r²SCAN+rVV10 shifted to the HSE06 gap run on phosphorus triiodide [P3̄1m, No. 162] finished: ordinary index n_o at 589 nm (E ⊥ c) = 4.13, refractive index n in the crystallographic c direction at λ = 589 nm = 3.52